Q: What does WC give for a neutral Ag interstitial in RbAg3Se2 in P-3m1 (36-atom cell, from the pure elements) (remark: doubtful: it includes the strain energy of another functional's geometry)?
A: The formation energy E_f is 1.36 eV.